Within PBEsol, CsCdBr2Cl in P4/mmm (remark: doubtful: the cell and its end members may not have kept one structure) is found to have an energy of mixing ΔE_mix (reference states: CsCdCl3 and CsCdBr3, both in space group Pm-3m) of 4.306 meV atom⁻¹.
Cs2Cd2Br5Cl in I4/mmm was studied in LAK, where its energy of mixing ΔE_mix (reference states: CsCdCl3 and CsCdBr3, both in space group Pm-3m) equals 3.121 meV atom⁻¹.